compound & case & theory & Pt 5d character of the added electron's orbital in the geometry-optimised anion [%] & Pt 6s character of the added electron's orbital in the geometry-optimised anion [%] & N 2p character of the added electron's orbital in the geometry-optimised anion [%] & O 2p character of the added electron's orbital in the geometry-optimised anion [%] & RMS radius of the excess-electron orbital in the relaxed anion [Å] \\
\hline
gaseous Pt(OH)(dmap) & name: (1-dimethylamino-2-propoxo)(hydroxo)platinum & ωB97M-V//ωB97X-D3(BJ) & 42 & 31 & 12 & 5 & 1.8 \\